Simulation summary

amorphous SiO2 with 4.1 OH per nm², band of the Si-O stretch of OH bonded to Si (mixed with the motion of the slab's own bonds; the lower in wavenumber of 2 such; 2 modes per cell) at the reacting site after the step O-H* + O-HfBr3* → (O)2HfBr2* + HBr (earlier: HfBr4 binds at O-H and loses Br as HBr), 1.5 nm² cell
functional: DFT-PBEsol
remark: such values missed their lab check in r2SCAN+rVV10; one small patch, and a learned potential made the glass; the product may have lower forms
intensity-weighted harmonic frequency ΣI_iω_i/ΣI_i: 941 cm-1

InP, Si_In–H_i complex, charge 0, C3v symmetry, local vibrational mode: the 6th highest of 7, mostly of atoms other than the defect's H and Si, degenerate, in a phonon gap
functional: DFT (r2SCAN)
remark: its lab check passed, but had no case like this
harmonic wavenumber: 283 cm-1

GaN, B_Ga–N_i complex, charge 0, Cs symmetry, local vibrational mode: the 6th highest of 10, mostly of atoms other than the defect's N and B, in a phonon gap
functional: DFT (r2SCAN)
remark: its lab check passed, but had no case like this
harmonic wavenumber: 481 cm-1
harmonic wavenumber ν̃ after ¹¹B → ¹⁰B isotope substitution of the defect boron atom: 483 cm-1
harmonic frequency with ¹⁵N substituted for ¹⁴N at an N site 1.36 Å from the defect N atom: 476 cm-1

clean Ru(0001), band of the skeletal bend at N bonded to two C and two Ru (mixed with the rock of CH3 bonded to N; the higher in wavenumber of 2 such; one mode per cell) at the reacting site after the step Ta(NMe2)5 → Ta(NMe2)4* + NMe2*, computational cell 1.0 nm² in area
functional: rev-vdW-DF2
remark: such values missed their lab check in r2SCAN+rVV10; the product may have lower forms
harmonic wavenumber: 538 cm-1

cubic Y2O3 (#206), N_O–V_Y complex, charge +4, C1 symmetry, local vibrational mode: the 4th highest of 6
functional: DFT (r2SCAN)
remark: its lab check passed, but had no case like this
harmonic wavenumber: 767 cm-1
ν̃_harm (¹⁴N → ¹⁵N at the defect's N): 747 cm-1

hydroxylated (-111) face of monoclinic-phase HfO2 with singly coordinated OH at 2.3 nm⁻² and bridging OH at 2.3 nm⁻², band of the bend of OH bonded to two Hf (the highest in wavenumber of 3 such; one mode per cell) at the reacting site before the step O-H* + O-HfCl3* → (O)2HfCl2* + HCl (earlier: HfCl4 binds at O-H and loses Cl as HCl), computational cell 1.3 nm² in area
functional: DFT-PBEsol
remark: such values missed their lab check in r2SCAN+rVV10
harmonic wavenumber: 1151 cm-1

bare Mo(110), band of the wag of H bonded to Mo and Si (one mode per cell) at the reacting site after the step SiH4 → SiH3* + H*, 1.1 nm² cell
functional: DFT-PBEsol
remark: such values missed their lab check in r2SCAN+rVV10; the product may have lower forms
harmonic wavenumber: 263 cm-1

β-Si3N4(0001) with 6.0 NH2/nm² and 6.0 NH/nm², band of the C-O stretch of CO bonded to Ru (the lower in wavenumber of 2 such; one mode per cell) at the reacting site after the step Ru(chd)(CO)3 → Ru(chd)(CO)2* + CO (chd = 1,3-cyclohexadiene), computational cell 1.5 nm² in area
functional: DFT-PBEsol
remark: such values missed their lab check in r2SCAN+rVV10; the product may have lower forms
harmonic wavenumber: 1908 cm-1

monoclinic ZrO2, N_O–Si_Zr complex, charge -1, at a 4-fold site of O, C1 symmetry, local vibrational mode: the 2nd highest of 3
functional: PBEsol at r²SCAN's lattice
remark: its lab check passed, but had no case like this; may lie within the host's longitudinal optical band
harmonic wavenumber: 805 cm-1

4H-SiC (#186), Mg_Si defect, 4H polytype, charge 0, C3v symmetry, local vibrational mode: the highest of 3, mostly of atoms other than the defect's Mg, in a phonon gap
functional: RPBE at r²SCAN's lattice
remark: its lab check passed, but had no case like this
harmonic mode frequency ω (96-site supercell, Brillouin zone sampled at one point): 679 cm-1

otherwise H-terminated Si(110), gain peak (mostly the Si-H stretch of SiH bonded to three Si; the higher in wavenumber of 2 such) in the infrared difference spectrum (after less before, reacting groups only, field normal to the surface, 20 cm-1 line width) of the step H2O(g) → OH* + H* (at two bonded surface atoms (bare Si and bare Si)), computational cell 1.3 nm² in area
functional: r²SCAN+rVV10
remark: the product may have lower forms
harmonic wavenumber: 2150 cm-1

Si0.5Ge0.5(100)-(2×1) at 1 ML H coverage (one H on each dimer atom), band of the C-C stretch of CH3 bonded to C (mixed with the rock of CH3 bonded to C; the higher in wavenumber of 2 such; 3 modes per cell) at the reacting site after the step Si-H* + Hf(NEtMe)4 → Si-Hf(NEtMe)3* + HNEtMe, computational cell 1.2 nm² in area
functional: r²SCAN+rVV10
remark: one random arrangement of the alloy; the product may have lower forms
intensity-weighted harmonic frequency ΣI_iω_i/ΣI_i: 1072 cm-1

hexagonal La2O3, V_La–H_i complex, charge -2, C1 but nearly Cs symmetry, local vibrational mode: the highest of 3, mainly a stretch of O-H
functional: RPBE at r²SCAN's lattice
harmonic wavenumber: 3666 cm-1

clean Ir(111), band of the symmetric Ir-O stretch of O bonded to three Ir (one mode per cell) at the reacting site after the step MoO2Cl2 → MoOCl2* + O*, computational cell 1.0 nm² in area
functional: DFT-PBEsol
remark: such values missed their lab check in r2SCAN+rVV10; the product may have lower forms
harmonic wavenumber: 532 cm-1

H–Ge(100)(2×1) with one Ge–H bond per dimer atom, band of the antisymmetric N-C stretch of CH3 bonded to N (3 modes per cell) at the reacting site after the step Ge-H* + Hf(NMe2)4 → Ge-Hf(NMe2)3* + HNMe2, computational cell 1.3 nm² in area
functional: r²SCAN+rVV10
remark: the product may have lower forms
intensity-weighted harmonic frequency ΣI_iω_i/ΣI_i: 1183 cm-1

sphalerite (ZnS), Al_Zn–Na_Zn complex, charge 0, Cs symmetry, local vibrational mode: the 2nd highest of 5 found about its light atoms, mainly a stretch of S-Al
functional: PBEsol at r²SCAN's lattice
remark: the defect has a further local mode, which wasn't calculated
harmonic mode frequency ω (64-site supercell, Brillouin zone sampled at one point): 420 cm-1